First-principles data

Calculations on the C PKA in carbon [#227] (bonded to 4 C, 184-atom cell at 0 K, kicked about 3° off [111], 3° from pointing at a bonded neighbour, on a line that passes 0.1 Å from the C atom 1.5 Å ahead, one trajectory after a recoil of 35.7 eV) with r2SCAN molecular dynamics yield a PE at 2.45 fs, referenced to the perfect lattice of 12.56 eV, a PE at 3.79 fs, referenced to the perfect lattice of 22.54 eV, a PE at 5.23 fs, referenced to the perfect lattice of 14.07 eV, a PE at 7.05 fs, referenced to the perfect lattice of 12.69 eV, a PE at 11.37 fs, referenced to the perfect lattice of 20.13 eV and a PE at 16.95 fs, referenced to the perfect lattice of 25.53 eV.
With r2SCAN molecular dynamics, we obtain for a recoiling Ge atom in SiGe [F-43m] (bonded to 4 Si, 144-atom cell at 0 K, kicked about 3° off [-1-1-1], 3° from pointing at a bonded neighbour, on a line that passes 0.1 Å from the Si atom 2.4 Å ahead, one trajectory after a recoil of 11.9 eV) a PE at 7.07 fs, referenced to the perfect lattice of 1.34 eV, a PE at 9.2 fs, referenced to the perfect lattice of 2.32 eV, a PE at 13.92 fs, referenced to the perfect lattice of 4.44 eV, a PE at 19.23 fs, referenced to the perfect lattice of 4.49 eV, a PE at 26.51 fs, referenced to the perfect lattice of 3.81 eV and a PE at 40.28 fs, referenced to the perfect lattice of 5.29 eV.
Calculations on the N PKA in trisilicon tetranitride (β-Si3N4 structure, off the threefold axes, bonded to 3 Si, 182-atom cell at 0 K, kicked along [0.21 -0.78 0.57 1], 27° from pointing at a bonded neighbour, on a line that passes 0.8 Å from the Si atom 1.5 Å ahead, one trajectory after a recoil of 24.8 eV) with PBEsol on r2SCAN geometries (remark: not checked against measurements) yield a maximum potential energy along the trajectory relative to the perfect crystal of 17.68 eV.
Calculations on the Al PKA in aluminium nitride [#186] (wurtzite structure, bonded to 4 N, 192-atom cell at 0 K, kicked about 3° off the line of one of its bonds, away from that neighbour, 67° from pointing at a bonded neighbour, 72° from the c axis, on a line that passes 1.3 Å from the Al atom 4.2 Å ahead, one trajectory after a recoil of 29.7 eV) with RPBE on r2SCAN geometries (remark: not checked against measurements) yield a maximum potential energy along the trajectory relative to the perfect crystal of 22.26 eV.